Simulation summary

| Crystal | System | Functional | Remark | Result |
|---|---|---|---|---|
| clean strained Ge(001)-(2×1), ε_∥ = +1.5% | reaction Si2H6(g) → Si2H5* + H* (dissociative adsorption) at the two atoms of one dimer (bare Ge and bare Ge), 2.64 nm² surface cell | rev-vdW-DF2//r²SCAN+rVV10 | not checked against measurements | energy of adsorption before reaction, with negative values for bound states -0.45 eV; ΔE_rxn from the separated reactants to the product -1.41 eV |
| H-passivated GaN(0001) | reaction GeH4(g) + H* → GeH3* + H2(g) (exchange with a surface group; the molecule's H atom bonds to the surface group's H atom, and the rest of the molecule stays on the surface) at a surface Ga atom, θ_H = 0.75 ML, cell area 1.05 nm² | r²SCAN+rVV10 | - | Bader charge of the reacting Ga atom at the transition state 1.64 e; Bader charge of the reacting Ge atom at the transition state 0.62 e |